CRb (Immm, No. 71) | WC | E_form: 0.29 eV per atom
Ag2AuIn (P4/mmm, No. 123) | N12 | average DOS within approximately ±0.2 eV of the Fermi level: 0.264 states/eV per atom | G_H: 16.99 GPa | polycrystalline Young's modulus (Hill): 48.00 GPa | C11: 105.4 GPa | C12: 77.95 GPa | C13: 91.35 GPa
As2Ba4BrH (R-3m, No. 166), +1.5% (0001) biaxial strain | DFT (r2SCAN) (remark: without LO-TO splitting) | highest Γ-point phonon frequency: 593 cm-1
BiLiRb2 (Cmcm, No. 63), +2% biaxial strain in (001), no Poisson relaxation | r2SCAN+SOC | E_strain: 2.861 meV atom⁻¹ | mean biaxial stress (tension positive): 0.523 GPa